Compound	Case	Theory	Remark	Result
O vacancy in the vicinity of the a-InGa3Zn2O8/a-Al2O3 interface	5.2 Å into the amorphous Al2O3 from interface 1, total charge +2, reaction: H in the O vacancy + H on a nearby anion → the vacancy + H2	HSE06	one path at one site in one model; the H2 is bound to the site; the products have a lower arrangement; not checked against measurements	back-reaction barrier, Eb,rev 0.09 eV
a-SiO2 with 4.1 OH/nm²	reaction O-H* + SiMe2(NMe2)2 → O-SiMe2(NMe2)* + HNMe2 (first ligand exchange), in-plane supercell area 1.45 nm²	ωB97M-V//r2SCAN+rVV10	r2SCAN+rVV10 missed its lab check on barriers; a higher saddle may lie on the way; one patch of a glass that a learned potential made; other bonds change too; the saddle covers only a later part of the step	reverse activation barrier measured from the adsorbed final state 1.10 eV; energetic span δE, max(Ej − Ei) with state j after state i, desorption included 0.97 eV
Si(001)/SiO2 interface	Si dangling bond (backed by three Si, a model of the Pb1 centre) near the interface, 0.6 Å into the Si from interface 2, total charge 0, reaction: Si• + H2 → Si-H + H	HSE06	one path at one site in one model; the products have a lower arrangement; this method missed its lab check	back-reaction barrier, Eb,rev 0.04 eV; energy of the final state relative to the initial state 1.00 eV
H/Si(001)-(2×1), H-covered everywhere but the reaction site	reaction SiH2CH3* + H* → SiH2* + CH4(g) (elimination from an adsorbed fragment; the group's CH3 leaves with the other site's H) at the two atoms of one dimer (Ge-SiH2CH3 and Ge-H), in-plane supercell area 2.36 nm²	rev-vdW-DF2//r2SCAN+rVV10	not checked against measurements; the path's product lies well above the lowest	reverse activation barrier measured from the adsorbed final state 0.94 eV
V_O near the orthorhombic Hf0.5Zr0.5O2(100)/amorphous SiO2 interface	5.0 Å into the amorphous SiO2 from interface 1, total charge 0, reaction: Si-Si + H2O → Si-OH + H-Si	HSE06	one path at one site in one model; may include a change elsewhere in the stack; the products have a lower arrangement; not checked against measurements	back-reaction barrier, Eb,rev 2.41 eV
•Ga≡N3 defect near the interface of SiO2 on polar-face Al0.25Ga0.75N	0.6 Å into the Al0.25Ga0.75N from interface 1, the metal face, (0001), of Al0.25Ga0.75N against SiO2, total charge 0, reaction: Ga• + HCl → Ga-Cl + H	r²SCAN	one path at one site in one model; the released atom ends up bonded, not free; an end point may not be fully relaxed; may include a change elsewhere in the stack; more than one step, with one saddle converged; not checked against measurements	back-reaction barrier, Eb,rev 0.90 eV
mono-Br-terminated Si(111), one Br per top-layer Si	etch step (*Si)2SiBr2 + HBr(g) → (*Si)SiBr3 + *SiH (HBr breaking the Si-Si back bond; once the site has reacted with 1 HBr), 1.15 nm² slab cell	RPBE//r2SCAN+rVV10	r2SCAN+rVV10 missed its lab check on barriers; a barrierless path may exist; a higher saddle may lie on the way; includes the strain of a crowded layer; other bonds change too; the saddle covers only a later part of the step; the saddle covers only part of the step	transition-state energy relative to the final state, ETS − EFS 1.59 eV
a Si dangling bond (backed by two C and one N) near the interface of nitrided SiO2 on 4H-SiC(11-20)	0.6 Å into the 4H-SiC from interface 1, total charge 0, reaction: Si• + H2O → Si-OH + H	RPBE	one path at one site in one model; an end point may not be fully relaxed; more than one step, with one saddle converged; the path dips below its end; not checked against measurements	back-reaction barrier, Eb,rev 0.73 eV
dangling bond of Si3≡C• type near the Al2O3/4H-SiC(0001) interface	1.0 Å into the 4H-SiC from interface 2, the C face, (000-1), of 4H-SiC against Al2O3, total charge 0, reaction: among the atoms of C• + H2, a step that breaks C-H and Al-H and forms C-H, Al-H and Al-H	HISS	one path at one site in one model; a more direct path may be much lower; the dangling bond's spin starts on another atom; an end point may not be fully relaxed; more than one step, with one saddle converged; the same calculation in HSE06 missed its lab check	back-reaction barrier, Eb,rev 0.72 eV
near-interface As dangling bond back-bonded to one Al, one Ga and one In in Al₂O₃/As-terminated In₀.₅Ga₀.₅As(001)	1.1 Å into the In0.5Ga0.5As from interface 1, the upper As-terminated (001) face of In0.5Ga0.5As against Al2O3, total charge +1, reaction: As-H → bare As + H in a nearby bond	HSE06	one path at one site in one model; the bonds that change differ from those named; may include a change elsewhere in the stack; not checked against measurements	back-reaction barrier, Eb,rev 0.69 eV
a Si dangling bond (backed by three Si) near the interface of HfO2/SiO2 on Si(001)	0.6 Å into the Si from interface 4, the lower (001) face of Si against SiO2, total charge 0, reaction: Si• + HF → Si-F + H	r2SCAN+rVV10	one path at one site in one model; the released atom ends up bonded, not free; not checked against measurements	back-reaction barrier, Eb,rev 1.36 eV
H/Ge(001)-(2×1), H-covered everywhere but the reaction site	reaction Si3H8(g) → Si2H5* + SiH3* (dissociative adsorption) at the two atoms of one dimer (bare Ge and bare Ge), in-plane supercell area 2.56 nm²	HSE06-D3(BJ)//r2SCAN+rVV10 with a ωB97M-V cluster correction	r2SCAN+rVV10 missed its lab check on barriers; one fragment hasn't reached its own site; other bonds change too	reverse barrier height Eb,rev 0.29 eV
O vacancy in the vicinity of the a-In3GaZn2O8/a-Al2O3 interface	2.6 Å into the amorphous In3GaZn2O8 from interface 1, total charge +1, reaction: H in the O vacancy → the vacancy + H on a nearby anion	r²SCAN	one path at one site in one model; an end point may not be fully relaxed; may include a change elsewhere in the stack; more than one step, with one saddle converged; the path dips below its end; the products have a lower arrangement; not checked against measurements	back-reaction barrier, Eb,rev 1.13 eV
SiO2 on biaxially strained Si0.75Ge0.25(001) (in-plane lattice constant of Si)	Si dangling bond (backed by two Si and one Ge, a model of the Pb1 centre) near the interface, 1.0 Å into the Si0.75Ge0.25 from interface 1, total charge +1, reaction: Si-H + H on an anion → bare Si + H2	r²SCAN	one path at one site in one model; the H2 is bound to the site; the same calculation in HSE06 missed its lab check	back-reaction barrier, Eb,rev 0.10 eV
fluorinated (010)-oriented beta-phase Ga2O3, fluorine areal density 11.6×10¹⁴ cm⁻²	ligand transfer F* + SiCl4 → Cl* + SiFCl3, which hands Cl to a top Ga atom (originally bonded to 3 F and 2 O; already with 2 Cl in place of as many F), 1.37 nm² slab cell	r2SCAN+rVV10	this method missed its lab check on barriers; other bonds change too; the surface is metastable, as it has a lower form	reverse reaction barrier with the products still adsorbed 2.31 eV
Mo(110) with 8.0 F per nm² on its terrace	etch step *MoF4 + *F → MoF5(g) (the Mo is an adatom, and takes F from the terrace), 1.12 nm² cell	r2SCAN+rVV10	not checked against measurements; a higher saddle may lie on the way; the product is barely a minimum	reverse reaction barrier with the products still adsorbed 0.01 eV